Computed values

Calculations on LiCu2PS4 (I-42m, no. 121) with HSE06 yield a volume per atom of 18.2 Å³ per atom.
Calculations on Ba2IrNbO6 (P63/mmc) with HSE06 yield a volume per atom of 13.7 Å³ per atom.
With r2SCAN, we obtain for AlWO4F (C2/c, no. 15) a magnetic moment per atom of 0.00 μB/atom.
Calculations on Li3GaC3 (P-3m1) with r2SCAN+rVV10 yield a ρ_calc of 2.44 g/cc, an E_hull (compound itself excluded from the hull) of 112 meV per atom, an atomization energy per atom of 4.48 eV atom⁻¹ and a DOS at EF of 0.25 per eV per atom.
Calculations on TaSbO4F2 (P-1, no. 2) with HSE06 yield a computed band gap of 5.15 eV.
With r2SCAN, we obtain for the (100) face of TlInCl2 (P2_13, no. 198) a surface energy γ of 0.13 J/m².
With r2SCAN, we obtain for K3NaLa4O8 (R3m, no. 160) a ρ_calc of 4.65 g/cc, an E_hull (compound itself excluded from the hull) of 28 meV per atom and an atomization energy per atom of 5.47 eV atom⁻¹.
Calculations on Ir2BeSi (Fm-3m, no. 225) (anion: Si) with r2SCAN yield an energy change on hydrolysis to give SiH4 of -1.49 eV per H₂O.